Calculations on neutral oxygen at an interstitial site in Al1 As5 Ga5 Sb1 (space group Pm) (24-atom cell, from the pure elements) with GGA-PBEsol yield a defect formation energy of -1.71 eV. Calculations on Ge5 Si7 (space group Pmm2) with HSE yield a calculated widest band gap in the vicinity of the Fermi level of 0.976 eV and a calculated highest occupied to lowest unoccupied eigenvalue gap of 0.976 eV.